Crystal  Case  Method  Remark  Partial charge of the attacked germanium from Bader analysis [e]  Bader charge q(Se) of the leaving atom [e]  AIM charge on the nitrogen atom from the reactant molecule [e]  Bader charge on the transferred H atom [e]
GeSe glass  reaction Ge-Se + NH3 → Ge-NH2 + H-Se of one molecule with one Ge-Se bond, at one 2.4 Å bond picked as typical, with the attacked Ge bonded to 2 Se and 2 Ge, and the leaving Se to 2 Ge at an angle of 96° to the bond, at the transition state  r²SCAN+rVV10  a learned potential made the glass; the highest of 2 saddles; the attacked bond doesn't fully break  0.67  -0.35  -1.34  0.05